According to r2SCAN, orthorhombic Y6Ir5(001) [Immm] has a surface energy γ of 1.26 J/m^2.
According to r²SCAN+rVV10, cristobalite-type BAsO4(100) [I-4] has a χ (semilocal DFT) of 4.86 eV and a semilocal IP of 10.35 eV.
At the r²SCAN+rVV10 level, rhombohedral PdPtTe3 [R-3m] shows a calculated density of 9.55 g/cc, an energy relative to competing phases of 13 meV atom⁻¹, a crystal binding energy relative to isolated atoms of 4.01 eV atom⁻¹ and a DOS at the Fermi level of 0.31 per eV per atom.
According to HSE06, tetragonal Sr2GaTaO6 [P4/mbm] has a computed band gap of 3.18 eV.
At the r2SCAN level, orthorhombic La2Cu5Ga3(321) [Ibam] shows a surface energy γ of 1.12 J/m^2.
According to r²SCAN+D4, monoclinic AsSe2 [C2] has a shear elastic modulus of 8 GPa and an elastic modulus of 21 GPa.
At the r²SCAN+rVV10 level, monoclinic Rb2TaNiS4 [C2/c] shows an E_f of -1.23 eV atom⁻¹.
According to PBEsol, epsilon-Ag3Sn [Pmmn] has a compression modulus of 101 GPa.
At the r2SCAN level, LiNbO3-type MgGeO3 shows a total magnetic moment per atom of 0.00 Bohr magnetons per atom.
According to r2SCAN, an Ag interstitial defect in orthorhombic Hf2B3 [Cmcm] (remark: with one B atom pushed out of its site) has an excess volume of the cell with one added Ag atom over the pristine cell of 27.0 Å³.
At the r2SCAN level, cubic Hg3OCl4 [P2_13] shows an E_f of -0.71 eV atom⁻¹.
At the r2SCAN level, orthorhombic SmPd2Ga [Pnma] shows a compression modulus of 114 GPa.